Sn2Sb2Se5 (space group P-3m1, #164); HSE06+D3; mean atomic volume: 26 Å^3/atom
Cu2Pa4O11 (space group C2221, #20); r2SCAN+U; mean atomic volume: 16 Å^3/atom
Ba2SnSbO6 (space group Fm-3m); r2SCAN+rVV10; mean atomic volume: 15 Å^3/atom
Li2VHO2 (space group P-3m1, #164); r2SCAN; mean atomic volume: 9 Å^3/atom
IrV3O8 (space group Imm2); r2SCAN; mean atomic volume: 10 Å^3/atom
HfPo2O6 (space group Immm); HSE06; mean atomic volume: 12 Å^3/atom
SrAcGaTiO6 (space group P42/mmc); PBE0; mean atomic volume: 12 Å^3/atom
Cu2Zn3Se5 (space group R3m); r2SCAN; mean atomic volume: 22 Å^3/atom